Formula, Symmetry, Case, Method, Remark, Computed energy band gap [eV]
VRh8 intermetallic, No. 139, -, HISS, -, 0.00
copper(II) chromate, No. 63, -0.8% uniaxial strain along [100], r2SCAN, doubtful: this method may have relaxed the cell to another structure than the given one, 0.00
L12 TiPd3, No. 221, -, mBEEF, -, 0.00
BeCu2ZrS4, I-42m, -, LDA, -, 1.18
Cu7Cd intermetallic, No. 225, -, HSE06, -, 0.00
C14H14I2N2OZn, No. 2, -, rVV10, -, 1.79
BaCaSnBiO6, No. 216, at 9 GPa, HSE06, -, 0.00
hexagonal Ti3Sn, -, +0.75% uniaxial strain along [0001], PBEsol+DMFT, -, 0.00
CdAsP, No. 5, at 1.5 GPa, HSE06, -, 0.00
Ca2Au2AsSb, No. 156, +3% biaxial strain in the (0001) plane, HSE06, -, 0.00
Be3Zn4S5Se2, No. 160, +2.25% shear strain between [1-100] and [0001], PBEsol, -, 2.60
Zr2AuAl3, R-3m, -, HSE06, -, 0.00
Ti2Ta3Si4, P21/c, on the lattice of Hf2Ta3Si4, HSE06, -, 0.00
Y3ScBi4O12, Pm, -, LDA, -, 2.36
TaIrCoZn intermetallic, No. 216, -, PBEsol+SOC, -, 0.00
CH7P7O4, No. 7, "+2% biaxial strain in the (100) plane, other dimensions held", rVV10, -, 1.20
Cd4OS3, Pmn21, +3% uniaxial strain along [100], TM, -, 0.77
Ti2Si2MoC5, No. 156, P3m1 order with 25% unlike pairs, vdW-DF3-opt1, -, 0.00
titanium telluride Ti3Te4, No. 166, -, HSE12s, -, 0.00
C6H8Al2O4, No. 2, "+2% uniaxial strain along [001], other dimensions held", HSE06+D3(BJ), -, 3.74
GaAl4P4As, No. 160, -, revPBE0, -, 2.84
Li2MgSnS4, Pc, -, r2SCAN+rVV10, -, 3.04
Mo2FePt9, P4/mmm, on the lattice of Cr2FePt9, HSE12, -, 0.00
KYIn2Cl6, R3, +3% shear strain between [1-100] and [0001], HSE06, -, 4.68